## MgSc2Sn2 (100) surface (P4/mbm, No. 127), 11.1 Å film
r2SCAN+rVV10 results
theoretical band gap: 0.00 eV

## Ga2Mn5Zn (100) surface (I4/mmm, No. 139), 7.5 Å film
PBEsol results
remark: doubtful
mean distance to the nearest neighbour: 2.462 Å
distance between the film's outermost nuclei: 6.020 Å
shortest distance between two atoms: 2.255 Å

## Rh7Co (Fm-3m), neutral Co-on-Rh antisite (next to 2 Co and 10 Rh), 32-atom cell, Rh-rich
MACE-MPA-0 (machine-learned potential) results
remark: not the ground state
formation energy: -0.07 eV

## Pd3Pt2Y (R-3m, No. 166)
HSE06 results
remark: doubtful: it includes the strain energy of another functional's geometry
formation energy: -0.74 eV per atom

## D019 SnTi3 (P6_3/mmc, No. 194)
LDA results
density of states within about 0.4 eV of the Fermi level: 1.267 states/eV per atom

## ScNi4As2 (P42/mnm), (001) surface, 9.3 Å film
HISS results
density of states within about 0.2 eV of the Fermi level: 0.461 states/eV per atom

## H4MnPO5F (P-1), neutral H vacancy (site 2 of 4), 24-atom cell
HSE06+SOC results
remark: doubtful
theoretical widest gap near the Fermi level: 2.415 eV

## Hf4NiSn (P4/mcc, No. 124)
PBEsol results
density of states within about 0.4 eV of the Fermi level: 1.075 states/eV per atom
shear modulus (Hill average): 45.21 GPa
Young's modulus (Hill average): 121.2 GPa
elastic constant C11: 189.6 GPa
elastic constant C12: 105.0 GPa
elastic constant C13: 92.40 GPa

## AgBr2I (100) surface (C2/m, No. 12), 7.4 Å film
r2SCAN+D4 results
surface energy: 0.17 J/m²

## As3In8PSb4 (Cm, No. 8), germanium dopant on an antimony site (site 2 of 4), 1 in 12
r2SCAN results
lattice constant a: 7.686 Å
lattice constant b: 4.440 Å
lattice constant c: 29.28 Å
mean distance from the doped site to its 4 nearest neighbours: 2.606 Å
change in volume per atom: -1.046 %

## Al8Rh2Ti (Immm, No. 71), neutral vacancy on the aluminum sublattice (next to 7 Al, 3 Rh and 1 Ti), 33-atom cell, from the pure elements
HSE06 results
remark: doubtful: it includes the strain energy of another functional's geometry
formation energy: 2.41 eV

## RuTi3 (010) surface (Cmcm, No. 63), 17.7 Å film
HSE06 results
theoretical band gap: 0.00 eV

## Sn3Sb4 (C2/m), Bi substituting for Sn (site 1 of 3), 1 in 18
r2SCAN-L results
remark: doubtful: it includes the strain energy of another functional's geometry
substitution energy: 0.23 eV

## CrAs2 (Cmc21), (010) surface, 11.3 Å film
PET-OMat-S (machine-learned potential) results
surface energy: 0.70 J/m²

## Ag4Au4Pd (100) surface (I4/mmm, No. 139), 8.6 Å film
r2SCAN results
mean distance to the nearest neighbour: 2.822 Å
distance between the film's outermost nuclei: 7.241 Å
shortest distance between two atoms: 2.798 Å

## CaZnSi (P63/mmc), Li substituting for Zn, 1 in 8
r2SCAN results
density of states within about 0.4 eV of the Fermi level: 0.204 states/eV per atom